Simulation summary

Task: estimate the MVS result for GdCuMnGe2 (space group I-4m2).
Answer: N(E) within ~0.2 eV of E_F 0.383 states/eV per atom, spin polarization near the Fermi level -41.44 % and highest spin moment of any atom 6.837 μB

Q: What does HSE12s give for Co4GaAlSn2 (space group Pmmm, no. 47)?
A: The total magnetic moment per atom is 0.97 Bohr magnetons per atom.

Task: estimate the hybrid DFT (HSE06) result for YMoPb (space group P4/nmm).
Answer: N(E) within ~0.2 eV of E_F 0.883 states/eV per atom

Q: What does PET-MAD-S 1.6 (machine-learned potential) give for Mg2La2Pd (space group I4/mmm, no. 139) (remark: without LO-TO splitting)?
A: The ω_max(Γ) is 218 cm⁻¹.

Q: What does MS-PBEl give for ScGaZnO4 (space group R3m, no. 160) (+1.5% equibiaxial strain in (0001), other strain components zero)?
A: The energy relative to the unstrained structure is 5.446 meV per atom and the direction-averaged in-plane stress σ_ip (positive for tension) is 5.397 GPa.

Q: What does DFT (PBEsol) give for Zr3TiN (space group Pm-3m, no. 221)?
A: The average volume per atom is 17.6 A^3/atom.

Q: What does DFT (PBEsol) give for Pd3Au (space group I4/mmm, no. 139) (under 4 GPa pressure)?
A: The N(E) within ~0.2 eV of E_F is 1.558 states/eV per atom and the ⟨v_F⟩ is 2.501 10⁵ m/s.

Q: What does r²SCAN+D3(BJ) give for VS2 (space group P6_3/mmc, no. 194)?
A: The total magnetic moment per atom is 0.31 Bohr magnetons per atom.

Task: estimate the hybrid DFT (HSE06) result for SrMgHgN2 (space group I4mm, no. 107).
Answer: calculated band gap E_g 1.02 eV

Q: What does hybrid DFT (HSE06) give for Ti2MoAl (space group Ama2, no. 40)?
A: The E_f is -0.25 eV atom⁻¹.

Task: estimate the hybrid DFT (HSE06) result for CaIr2SiSn (space group I4mm, no. 107).
Answer: bulk modulus B_0 123 GPa

Q: What does MACE-MPA-0 (machine-learned potential) give for Zr2Ti2Ru (space group R-3m, no. 166)?
A: The lowest q = 0 optical phonon frequency ν_opt (minus sign if imaginary) is 121.9 cm⁻¹.

Q: What does DFT (r2SCAN) give for La6As2SbBi3 (space group C2/m) (at 1.5 GPa) (remark: without LO-TO splitting)?
A: The ω_max(Γ) is 154 cm⁻¹.

Task: estimate the MACE-MPA-0 (machine-learned potential) result for BeZnPbSiAs4 (space group I-4, no. 82).
Answer: average volume per atom 23.1 A^3/atom

Q: What does hybrid DFT (HSE06) give for RbBrF2 (space group P6_3/mmc, no. 194)?
A: The calculated band gap E_g is 4.63 eV.

Q: What does r²SCAN-L give for HfZrPtN (space group P-6m2, no. 187)?
A: The calculated band gap E_g is 0.00 eV.